formula	space group	functional	ΔE_mix vs. F-43m GaP and F-43m GaAs [meV atom⁻¹]
cubic ordered GaAs0.75P0.25	P-43m, #215	GGA-PBE	5.934